First-principles data

[r2SCAN + a Boltzmann size-effect model] ordered PtCd0.5Zn0.5 (P4/mmm), (110) top surface, current along [1-10], single crystal with fully diffuse surfaces (remark: not checked against measurements; its bulk resistivity comes from a calculation that missed its lab check): square-wire resistivity at 295 K (5 nm wide) = 29.8 μΩ cm, square-wire resistivity at 295 K (10 nm wide) = 16.9 μΩ cm, square-wire resistivity at 295 K (20 nm wide) = 10.3 μΩ cm
[r2SCAN meta-GGA] substitutional Ge on the Ta site in amorphous TaN, mean over sites (remark: a learned potential made the glass): Bader charge of Ge = 0.57 e, Bader volume of Ge = 13.8 Å³, magnetic moment of Ge = 0.0 μB, distance from Ge to its nearest atom = 1.97 Å